First-principles data

optB88-vdW gives ZrSiC2 (space group P63mc, #186) a conduction-band effective mass of 0.50 m0.

GGA-PBEsol gives YScF6 (space group P-3m1, #164) (remark: doubtful) a conduction-band effective mass of 6.01 m0.

As measured, unstrained BaTiO3 (P4mm) has an electron mass of 6.5 m_e. mBJ gives cubic BaTiO3 (space group Pm-3m) (+3.6% shear strain between [110] and [001]) a conduction-band effective mass of 0.77 m0.

GGA-PBE predicts that BaSrHf2O6 (space group P4/mmm, #123) (under +4.5% shear between [001] and [110]) (remark: doubtful: the result may have an error that comes from the set-up or the analysis) has a conduction-band effective mass of 0.48 m0.

revPBE gives tetragonal SiS2 (space group I-42d) a conduction-band effective mass of 0.65 m0.

r²SCAN gives MgCdSnGeO6 (space group R3) (+3% biaxial strain in the (0001) plane, other dimensions held) a conduction-band effective mass of 0.23 m0.

GGA-PBEsol predicts that Al2Ga2SiO8 (space group C2/m, #12) has a conduction-band effective mass of 0.37 m0.

mBJ predicts that BaSrTi2O6 (space group Imm2, #44) has a conduction-band effective mass of 0.86 m0.

r²SCAN predicts that CsBiF4 (space group R-3m, #166) (under 6 GPa pressure) (remark: doubtful) has a conduction-band effective mass of 1.27 m0.

GGA-PBE gives Ba4SrZr5O15 (space group Cmmm, #65) (biaxial ε∥ = +1.5%, (001) plane) a conduction-band effective mass of 0.53 m0.

GGA-PBEsol predicts that Cu2InScO4 (space group P-31m, #162) (under uniaxial strain of +3% in the [0001] direction) has a conduction-band effective mass of 0.60 m0.

GGA-PBEsol gives MgNiO2 (space group R-3m) (-1.2% biaxial strain in the (0001) plane) a conduction-band effective mass of 1.81 m0.

GGA-PBE gives ordered Hf0.25Zr0.75O2 (space group Pmmm, #47) (under 9 GPa pressure) a conduction-band effective mass of 0.80 m0.

GGA-PBE predicts that anti-Ruddlesden–Popper Ca4As2O (space group I4/mmm) (+1% uniaxial strain along [001]) has a conduction-band effective mass of 0.27 m0.

r²SCAN predicts that NaBiSn2O6 (space group P4mm) (on the lattice of NaBiTi2O6) (remark: doubtful: it relaxed to a cell whose proportions differ from the given one's by over 8%) has a conduction-band effective mass of 0.37 m0.

GGA-PBEsol predicts that ordered Ge0.5Si0.5O2 (space group I-4m2, #119) has a conduction-band effective mass of 0.38 m0.

r²SCAN gives SnGeSi10 (space group Cm, #8) (biaxial ε∥ = -1%, (100) plane) a conduction-band effective mass of 0.27 m0.

GGA-PBEsol predicts that zinc-blende AlP has a conduction-band effective mass of 0.32 m0.

PBE+D3(BJ) gives ordered AlP0.5As0.5 (space group R3m, #160) a conduction-band effective mass of 0.32 m0.

GGA-PBEsol predicts that HfZr2TiO8 (space group I-42m, #121) has a conduction-band effective mass of 2.89 m0.

GGA-PBE gives Ga3PAs2 (space group P3m1) (+2.25% shear strain between [0001] and [1-100]) a conduction-band effective mass of 0.04 m0.

GGA-PBE gives AuInO3 (space group C2/c, #15) (biaxial ε∥ = -3%, (010) plane) a conduction-band effective mass of 1.02 m0.

PW91 predicts that K2Sn2AsSb (space group P3m1, #156) (remark: doubtful: the gap is so narrow that the bands may be inverted) has a conduction-band effective mass of 0.60 m0.

LDA predicts that BaSrZr2O6 (space group Amm2, #38) (under uniaxial strain of -0.5% in the [001] direction) has a conduction-band effective mass of 0.49 m0.